DFT (r2SCAN) predicts that an In atom (bonded to 5 O and 1 H; to 6 O without the defect; 1.96 Å from the defect) at an O vacancy holding one H (charge +1; as H on metal; the missing O was bonded to 2 In and 1 Zn; nearest metals In at 2.1 Å, In at 2.1 Å, Zn at 2.7 Å, Zn at 3.6 Å and Zn at 3.6 Å) in low-density amorphous structure of InGaZnO4 at 5.53 grams per cubic centimetre (remark: such values missed their lab check, which had only other elements; a learned potential made the glass) has a quadrupole coupling constant C_Q of ¹¹⁵In of -116 MHz and a quadrupole asymmetry parameter η of 0.62.